Calculated properties

formula & system & functional & remark & result \\
\hline
thermal ALD of Mo on Mo(110) from MoOCl4, then AlH3(N(CH3)3) & doses: 10 Pa for 2 s then 100 Pa for 10 s, with 5 s purges & a mean-field microkinetic model on r²SCAN+rVV10//rev-vdW-DF2 (worse than guessing on published processes) & this model missed its lab check; saturation is unsure, as dense layers rebuild the surface; no growth of Mo, with solid Al2O3 favoured; that may be false, as this functional puts deposition too far uphill; the co-reactant alone keeps depositing its own metal; not yet steady & net Mo loading per cycle at T = 300 °C 0.00 atoms/nm²; net Mo loading per cycle at T = 400 °C 0.00 atoms/nm² \\
thermal ALD of MoSi2 on Si-terminated hexagonal MoSi2(10-11) from Mo((CH3)3CN)2(N(CH3)2)2, then SiHCl3, then H2 & doses: 10 Pa for 2 s then 100 Pa for 10 s then 100 Pa for 10 s, with 5 s purges & a mean-field microkinetic model on r²SCAN+rVV10//rev-vdW-DF2 (worse than guessing on published processes) & this model missed its lab check; growth from the precursor alone may be false; the model has no sink for the precursor's carbon, so any that stays limits growth; some by-products' volatility is assumed; saturation is unsure, as dense layers rebuild the surface; no growth of MoSi2, with solid Si3N4 favoured; that may be false, as this functional puts deposition too far uphill; not yet steady; a gap in growth may be false, as a full layer can jam in the model & net Mo loading per cycle at T = 300 °C 0.046 atoms/nm²; net Si loading per cycle at T = 300 °C 0.091 atoms/nm² \\
MoO$_2$Cl$_2$/H$_2$/NH$_3$ thermal ALD of Mo$_2$N on Mo/N-terminated β-Mo$_2$N(001) & doses: 10 Pa for 2 s then 100 Pa for 10 s then 100 Pa for 10 s, with 5 s purges & a mean-field microkinetic model on RPBE//rev-vdW-DF2 (worse than guessing on published processes) & this model missed its lab check; the model lacks some of a nitride's states, so a lack of growth may be false; saturation is unsure, as dense layers rebuild the surface; self-limited growth, off the film's composition & net Mo loading per cycle at T = 400 °C 0.30 atoms/nm²; net N loading per cycle at T = 400 °C 0.30 atoms/nm² \\
MoI$_4$/SiH$_4$ thermal ALD of Mo$_5$Si$_3$ (MoI$_4$ dosed first) on Si-terminated Mo$_5$Si$_3$(110) & doses: 10 Pa for 2 s then 100 Pa for 10 s, with 5 s purges & a mean-field microkinetic model on r²SCAN+rVV10//rev-vdW-DF2 (worse than guessing on published processes) & this model missed its lab check; growth from the precursor alone may be false; some by-products' volatility is assumed; no growth of Mo5Si3; that may be false, as this functional puts deposition too far uphill & net Mo loading per cycle at T = 400 °C 0.0085 atoms/nm²; net Si loading per cycle at T = 400 °C 0.017 atoms/nm² \\